Calculated properties

Compound & Case & Method & Remark & log10(r$_{net}$ / s⁻¹) per site at 150 °C, competing reactions neglected & log10(r$_{net}$ / s⁻¹) per site at 250 °C, competing reactions neglected & log10(r$_{net}$ / s⁻¹) per site at 350 °C, competing reactions neglected & log10(r$_{net}$ / s⁻¹) per site at 450 °C, competing reactions neglected \\
\hline
amorphous SiO$_2$ film surface with an areal OH density of 4.1/nm² & reaction O-H* + HfCp(OMe)3 → O-Hf(OMe)3* + CpH (HfCp(OMe)3 = (cyclopentadienyl)trimethoxohafnium), 1.45 nm² slab cell, gas phase at 10 Pa & transition-state theory on ωB97M-V//r²SCAN+rVV10 & r2SCAN+rVV10 missed its lab check on sticking probabilities; one patch of a glass that a learned potential made; the adsorbed and transition states count from slightly different forms of the surface; the reference surface relaxed to a lower form; the slab has a lower form; with estimated vibrations & -2.8 & -3.3 & -3.7 & -3.9 \\